Computed values

| Compound | Space group | System | Method | Remark | Result |
|---|---|---|---|---|---|
| ScFe5Ga7 | Cm | neutral Sc on the Ga site (next to 5 Fe, 5 Ga and 2 Sc), calculated in a cell of 26 atoms | DFT (PBEsol) | - | DOS within ~0.4 eV of E_F 0.625 states/eV per atom; degree of spin polarisation around E_F -16.46 %; total spin magnetic moment of the cell 15.46 μB; largest local magnetic moment (spin contribution) 2.109 μB |
| Ca4AuSnN2 | Amm2 | (010) face, 3.5 Å thick | r²SCAN+SOC | - | calculated energy gap 0.00 eV |
| NbMo2Se4Te2 | - | neutral Te on the Se site (next to 2 Mo and 1 Nb) in a sheet, 27-atom simulation cell, with respect to the elemental phases | WC | doubtful: it includes the strain energy of another functional's geometry | ΔE_f 0.69 eV |
| MgPbSSe | P-6m2 | neutral S on the Se site, calculated in a cell of 32 atoms | evGW0@r²SCAN | - | calculated largest E_g near the Fermi energy 1.220 eV; calculated HOMO-LUMO energy gap ΔE_HL 1.220 eV |
| Pt | - | (311) face, 5.9 Å thick | DFT (r2SCAN) | - | DOS within ~0.2 eV of E_F 1.070 states/eV per atom |
| La3CdAlS7 | P63 | - | hybrid DFT (HSE06) | - | calculated largest E_g near the Fermi energy 3.302 eV; calculated HOMO-LUMO energy gap ΔE_HL 3.302 eV |
| In2BPAs2 | Imm2 | neutral As on the P site, calculated in a cell of 30 atoms | HSEsol | - | DOS within ~0.4 eV of E_F 0.020 states/eV per atom |
| Ca2PtO4 | Cmmm | N replacing O (4-fold site), site fraction 1/16 | Hartree-Fock | - | total spin magnetic moment of the cell 1 μB; largest local magnetic moment (spin contribution) 0.919 μB |